Simulation summary

Compound & Theory & Remark & Barrier height Φ$_{Bn}$ [eV] & Barrier height Φ$_{Bp}$ [eV] \\
\hline
cubic Ba$_{3}$SnO (100) on top of orthorhombic Ca$_{2}$GeO$_{4}$ (010) & r2SCAN+rVV10 with HSE06 band edges & this method failed a lab check: a barrier's change between two metals on one substrate & 0.44 & 5.01 \\